clean W(110) surface, reaction HfCp(NMe2)3 → C11H22HfN3* + H* (by C-H scission; HfCp(NMe2)3 = (cyclopentadienyl)tris(dimethylamido)hafnium) at a full inhibitor layer of ethanol (bound by EtOH → C2H5O* + ½ H2; 6.7 per nm²), 1.48 nm² supercell by r²SCAN+rVV10 (remark: not checked against measurements; a product has no bond to the surface, and might desorb) -> reaction energy from the separated reactants to the adsorbed products 0.27 eV
clean Ru(0001) surface, surface Ru atom (bonded to H and 9 Ru, and to C of the adsorbate; level with the adsorbate-free surface's top heavy atom; one of 4 alike) beside intact adsorbed Mo(C6H6)2, coverage 0.99 × 10¹⁴ cm⁻² by r²SCAN+rVV10 (remark: partly dissociated, with a bond stretched by over 18%; at best metastable, as a reacted form is lower) -> bonded Ru–H distance 2.02 angstrom, shortest Ru–Ru bond length 2.56 angstrom, longest Ru–Ru bond 2.74 angstrom, Ru–C bond length to the adsorbate 2.46 angstrom
amorphous Ta2O5 surface bearing 4.7 OH groups per nm², reaction pyridine → C5H5N(H)* (in which the surface's O-H bond parts, with what it took from the surface in brackets), 1.27 nm² supercell by HSE06-D3(BJ)//r²SCAN+rVV10 (remark: not checked against measurements; one patch of a glass that a learned potential made; the product isn't quite the equation's; the slab has a lower form) -> reaction energy from the separated reactants to the adsorbed products -1.30 eV
BH2 on acac-precovered Rh(111) (1.3 acac/nm²), 1.57 nm² cell, acac: acetylacetonate by rev-vdW-DF2 (remark: this method missed its lab check on clean surfaces; a bond is so stretched that an adsorbate may be little more than its pieces; the clean surface's cell may differ in width) -> shift in adsorption energy vs. the clean surface (positive if weaker) -0.01 eV